Computed values

Q: What does r2SCAN+U give for UCs3Cl7 (#8)?
A: The volume is 38.5 Å³ per atom.

Task: estimate the r2SCAN result for Zn2Pd2Ca (#139).
Answer: quadrupole coupling size (Pd) 101 MHz, highest NQR line (Pd) 30.3 MHz, field gradient Vzz (Zn) -2.72 ×10²¹ V/m², field gradient's asymmetry (Zn) 0.00, quadrupole coupling size (Zn) 8.03 MHz and highest NQR line (Zn) 2.41 MHz

Q: What does r2SCAN+rVV10 shifted to the HSE06 gap give for YAgK2Cl6 (#14)?
A: The refractive index at long wavelengths is 1.72, the electronic permittivity is 2.96, the refractive index at 589 nm is 1.75, the birefringence at long wavelengths is 0.010, the birefringence at 589 nm is 0.011 and the Abbe number is 40.

Q: What does HSE06 give for BiMnFeAmO6 (P21)?
A: The sizes of the largest moments within atomic spheres (Am) is 5.42 μB, the sizes of the largest moments within atomic spheres (Fe) is 3.35 μB and the sizes of the largest moments within atomic spheres (Mn) is 2.75 μB.

Q: What does r2SCAN give for Al3IrCo2 (#123) (remark: metallic, and in good metals electrons carry most of the heat)?
A: The bulk over shear modulus is 1.52, the longitudinal sound speed is 6.56 km/s, the transverse sound speed is 3.88 km/s, the mean sound speed is 4.30 km/s, the Debye temperature is 557 K and the minimum lattice thermal conductivity is 1.5 W/(m K).

Task: estimate the HSE06 result for PdCoBi2O6 (#14).
Answer: calculated band gap 1.85 eV

Q: What does r2SCAN give for V5Cr (Cmmm)?
A: The resistivity times mean free path along worst axis is 7.13 ×10⁻¹⁶ Ω m² and the spin polarisation of current is 11 %.

Task: estimate the r2SCAN+rVV10 shifted to the HSE06 gap result for MgSbS2Cl (C2/m).
Answer: refractive index at long wavelengths 2.55, electronic permittivity 6.51, refractive index at 589 nm 2.74, birefringence at long wavelengths 0.341, birefringence at 589 nm 0.458 and Abbe number 10